Calculated properties

## trigonal Cd3MgO6Zn2 (space group P3m1, trigonal)
GGA-PBE results
remark: doubtful: the gap is so narrow that the bands may be inverted
conduction-band effective mass: 0.08 mₑ

## rhombohedral BiSbSe2Te (space group R3m, rhombohedral), sheet, 2 monolayers
r2SCAN+D3(BJ) results
conduction-band effective mass: 0.11 mₑ

## orthorhombic Cs5NaO12Rb6 (space group Pmm2, orthorhombic)
WC results
conduction-band effective mass: 0.85 mₑ

## monoclinic HfS4Ti (space group P2/m, monoclinic), sheet, 2 monolayers
LDA results
remark: doubtful: the gap is so narrow that the bands may be inverted
conduction-band effective mass: 0.39 mₑ

## Mg2Cd2ZnS3Se2 (space group P1)
GGA-PBE results
conduction-band effective mass: 0.17 mₑ

## monoclinic BiSbSeTe2 (space group P21/m, monoclinic), sheet, number of layers: 1
PBE+D3 results
conduction-band effective mass: 0.10 mₑ

## cubic Cl6CsRbSn (space group F-43m, cubic)
GGA-PBE results
conduction-band effective mass: 0.53 mₑ

## rhombohedral Al5As4P (space group R3m, rhombohedral)
GGA-PBE results
conduction-band effective mass: 0.33 mₑ